First-principles data

Y2InP (R-3m, No. 166); SevenNet-l3i5 (machine-learned potential) (remark: without LO-TO splitting); highest phonon wavenumber at q = 0 (without LO–TO splitting) 295 1/cm
Ti2Nb2SeS (Imma, No. 74); vdW-DF-cx; average DOS within approximately ±0.4 eV of the Fermi level 0.654 states/eV per atom